According to PET-OMAD-S (machine-learned potential), the (001) surface of PtPdZn2 [Cmcm] (4.0 Å film) has a specific surface energy of 1.6 J m-2.

At the MACE-MPA-0 (machine-learned potential) level, the (110) facet of ScTaGe4 [F222] (4.4 Å thin film) shows a specific surface energy of 1.1 J m-2.

At the DFT (PBE) level, the (010) facet of TiTaSi4 [P21/m] (7.2 Å thin film) shows a specific surface energy of 1.4 J m-2.

According to r2SCAN meta-GGA, the (010) facet of TiNiGe2 [Pmn21] (11.5 Å thin film) has a specific surface energy of 1.2 J m-2.

At the DFT (PBEsol) level, the (100) facet of CsCuO [Cmcm] (5.9 Å thin film) shows a specific surface energy of 0.2 J m-2.

At the PET-OMat-S (machine-learned potential) level, the (11-20) facet of CdHgS2 [R3m] (10.5 Å thin film) shows a specific surface energy of 0.3 J m-2.

According to DFT-LDA, the (11-20) facet of EuGe2-type calcium disilicide (15.5 Å thin film) (remark: doubtful: it includes the strain energy of another functional's geometry) has a specific surface energy of 1.0 J m-2.

According to SevenNet-l3i5 (machine-learned potential), the (11-20) facet of InAlO3 [R3c] (5.1 Å thin film) has a specific surface energy of 1.1 J m-2.

According to DFT (PBE), the (100) facet of Co2NiSi6 [I4/mmm] (3.8 Å thin film) has a specific surface energy of 1.5 J m-2.

According to MEAM (force field), the (110) facet of rock salt titanium mononitride (7.4 Å thin film) has a specific surface energy of 2.6 J m-2.

At the SevenNet-0 (machine-learned potential) level, the (100) facet of GdPd2P2 [I4/mmm] (6.2 Å thin film) shows a specific surface energy of 0.8 J m-2.

According to r2SCAN+D4, the (10-10) facet of hexagonal close-packed strontium (10.8 Å thin film) (remark: doubtful: it includes the strain energy of another functional's geometry) has a specific surface energy of 0.4 J m-2.

According to PET-OMAD-S (machine-learned potential), the (100) facet of aluminum antimonide [I-4m2] (5.4 Å thin film) has a specific surface energy of 0.4 J m-2.

According to DFT (PBE), the (100) facet of TaNbC2 [C2/m] (11.1 Å thin film) has a specific surface energy of 3.2 J m-2.

According to r2SCAN meta-GGA, the (10-10) facet of NbTa2O6 [P-3m1] (12.6 Å thin film) has a specific surface energy of 0.5 J m-2.

According to DFT (PBEsol), the (100) facet of orthorhombic lanthanum indate (8.9 Å thin film) has a specific surface energy of 1.1 J m-2.

At the DFT (PBEsol) level, the (10-10) surface of Hg3Zn2CdS3Se3 [P31m] (6.2 Å film) shows a specific surface energy of 0.3 J m-2.

At the DFT (PBEsol) level, the (100) facet of Sr2CN2Cl2 [C2/m] (14.3 Å thin film) shows a specific surface energy of 0.7 J m-2.

According to PET-OMat-S (machine-learned potential), the (100) facet of Cu2Sb-type manganese aluminum germanide (5.8 Å thin film) has a specific surface energy of 1.3 J m-2.

At the DFT (PBEsol) level, the (110) surface of Cs2Pt3S2Se2 [Fmm2] (5.6 Å film) shows a specific surface energy of 0.7 J m-2.

At the optB86b-vdW level, the (100) facet of WMo [Cmmm] (9.4 Å thin film) (remark: doubtful: it includes the strain energy of another functional's geometry) shows a specific surface energy of 4.0 J m-2.

According to DFT (PBEsol), the (10-11) facet of corundum-type gallium(III) oxide (6.2 Å thin film) has a specific surface energy of 0.8 J m-2.

At the DFT (PBEsol) level, the (11-20) facet of SnSi3C4 [P3m1] (4.8 Å thin film) shows a specific surface energy of 2.4 J m-2.

According to DFT (PBE), the (110) surface of PtPdNi2 [Pmmm] (6.5 Å film) has a specific surface energy of 1.6 J m-2.

According to DFT (PBE), the (11-20) facet of NiRu [R-3m] (6.6 Å thin film) has a specific surface energy of 2.5 J m-2.

According to MACE-MPA-0+D3(BJ) (machine-learned potential), the (11-20) facet of ilmenite-type magnesium metastannate [R-3] (5.2 Å thin film) has a specific surface energy of 1.6 J m-2.

At the MACE-MPA-0 (machine-learned potential) level, the (010) facet of SnGeO4 [P21/c] (9.4 Å thin film) shows a specific surface energy of 1.0 J m-2.

At the DFT (PBE) level, the (110) facet of half-Heusler YAuSn [F-43m] (4.7 Å thin film) (remark: doubtful: it includes the strain energy of another functional's geometry) shows a specific surface energy of 1.1 J m-2.

According to vdW-DF-C09, the (100) surface of Ti2Mo2CN [I-4m2] (8.4 Å film) (remark: doubtful: it includes the strain energy of another functional's geometry) has a specific surface energy of 2.5 J m-2.

At the revPBE level, the (001) surface of TiGeSi [C2/c] (10.8 Å film) (remark: doubtful: it includes the strain energy of another functional's geometry) shows a specific surface energy of 1.5 J m-2.

According to r2SCAN meta-GGA, the (100) facet of HgLiTe [Pnma] (11.8 Å thin film) (remark: doubtful: it includes the strain energy of another functional's geometry) has a specific surface energy of 0.1 J m-2.

According to vdW-DF-C09, the (11-20) surface of HfZrN2 [P-6m2] (4.7 Å film) (remark: doubtful: it includes the strain energy of another functional's geometry) has a specific surface energy of 3.2 J m-2.